Simulation summary

We ran r2SCAN+rVV10 on BaSb2F8 (C2/m) and found that its gap slope with pressure is -1.3 meV/GPa, its calculated gap slope with log volume is 0.06 eV, its calculated least direct gap slope with log volume is -0.85 eV and its hydrostatic bulk modulus is 46.9 GPa.

We ran r2SCAN meta-GGA on MgZn2N2 (P-3m1) and found that its gap slope with pressure is 30.6 meV/GPa, its calculated gap slope with log volume is -4.33 eV, its calculated least direct gap slope with log volume is -4.33 eV and its hydrostatic bulk modulus is 142 GPa.